Within transition-state theory on r²SCAN+rVV10, (cyclopentadienyl)tris(dimethylamido)zirconium adsorbed on amorphous SiO₂ film surface with an areal OH density of 4.1/nm² (supercell area 1.45 nm², p_gas = 10 Pa) (remark: not checked against measurements; one patch of a glass that a learned potential made; the slab has a lower form) is found to have a log10 of the equilibrium site occupancy (fraction of sites) by the intact molecule at 250 °C, neglecting reactions of -4.8.

Within transition-state theory on rev-vdW-DF2//r²SCAN+rVV10, tricarbonyl(cycloheptatriene)molybdenum adsorbed on a full inhibitor layer of (dimethylamino)trimethylsilane (bound by SiMe3(NMe2) → SiC5H14N* + ½ H2; 2.0 per nm²), less one molecule per cell, on bare (110) face of tungsten (supercell area 1.48 nm², p_gas = 10 Pa) (remark: not checked against measurements; the adsorbed molecule has taken so much charge that it has all but reacted; with estimated vibrations) is found to have a log10 of the equilibrium site occupancy (fraction of sites) by the intact molecule at 250 °C, neglecting reactions of 0.0.

Within transition-state theory on r²SCAN+rVV10, HfI4 adsorbed on a full inhibitor layer of butylphosphonic acid (bound by BuPO3H2 → PC4H10O3* + ½ H2; 5.7 per nm²) on bare Ru(0001) (1.57 nm² cell, gas at 10 Pa) (remark: not checked against measurements; the reference layer relaxed to a lower form; with estimated vibrations) is found to have a log10 of the equilibrium site occupancy (fraction of sites) by the intact molecule at 250 °C, neglecting reactions of -8.8.

Mo(C6H6)2 adsorbed on amorphous HfO₂ film surface with an areal OH density of 6.7/nm² (supercell area 1.19 nm², p_gas = 10 Pa) was studied in transition-state theory on rev-vdW-DF2//r²SCAN+rVV10 (remark: not checked against measurements; a structure isn't fully relaxed; one patch of a glass that a learned potential made), where its log10 of the equilibrium site occupancy (fraction of sites) by the intact molecule at 250 °C, neglecting reactions equals -4.3.

MoO2Cl2 adsorbed on hydrogen-terminated silicon (110) surface with one H atom on each topmost Si (supercell area 1.25 nm², p_gas = 10 Pa) was studied in transition-state theory on r²SCAN+rVV10 (remark: not checked against measurements), where its log10 of the equilibrium site occupancy (fraction of sites) by the intact molecule at 250 °C, neglecting reactions equals -9.8.

Bis(ethylcyclopentadienyl)ruthenium adsorbed on a full inhibitor layer of hexanethiol (bound by HexSH → C6H13S* + ½ H2; 5.6 per nm²), less one molecule per cell, on clean TiN (100) facet (supercell area 1.78 nm², p_gas = 10 Pa) was studied in transition-state theory on rev-vdW-DF2//r²SCAN+rVV10 (remark: not checked against measurements; with estimated vibrations), where its log10 of the equilibrium site occupancy (fraction of sites) by the intact molecule at 250 °C, neglecting reactions equals -9.9.

H2O adsorbed on a full inhibitor layer of acetylacetone (enol) (bound by Hacac + OH* → C5H7O2* + H2O; 3.1 per nm²) on amorphous Ta₂O₅ film surface with an areal OH density of 4.7/nm² (supercell area 1.27 nm², p_gas = 10 Pa) was studied in transition-state theory on optB88-vdW//r²SCAN+rVV10 (remark: r2SCAN+rVV10 missed its lab check on layers' densities and losses; one patch of a glass that a learned potential made; the slab has a lower form), where its log10 of the equilibrium site occupancy (fraction of sites) by the intact molecule at 250 °C, neglecting reactions equals -6.4.

Within transition-state theory on rev-vdW-DF2//r²SCAN+rVV10, tricarbonyl(trimethylenemethane)ruthenium adsorbed on a full inhibitor layer of butanethiol (bound by BuSH → C4H9S* + ½ H2; 6.1 per nm²) on bare (111) face of copper (supercell area 1.48 nm², p_gas = 10 Pa) (remark: not checked against measurements; with estimated vibrations) is found to have a log10 of the equilibrium site occupancy (fraction of sites) by the intact molecule at 250 °C, neglecting reactions of -11.8.

Within transition-state theory on ωB97M-V//r²SCAN+rVV10, H2O adsorbed on a full inhibitor layer of CF3COOH (bound by CF3COOH + NH2* → C2O2F3* + NH3; 3.4 per nm²) on amorphous Si3N4 with 4.3 NH2 and 4.3 NH per nm² (1.16 nm² cell, gas at 10 Pa) (remark: r2SCAN+rVV10 missed its lab check on layers' densities and losses; one patch of a glass that a learned potential made; the slab has a lower form) is found to have a log10 of the equilibrium site occupancy (fraction of sites) by the intact molecule at 250 °C, neglecting reactions of -5.9.

Bis(diethylamino)silane adsorbed on a full inhibitor layer of butanethiol (bound by BuSH → C4H9S* + ½ H2; 5.9 per nm²), less one molecule per cell, on bare Mo(110) (1.54 nm² cell, gas at 10 Pa) was studied in transition-state theory on r²SCAN+rVV10 (remark: not checked against measurements; with estimated vibrations), where its log10 of the equilibrium site occupancy (fraction of sites) by the intact molecule at 250 °C, neglecting reactions equals -11.2.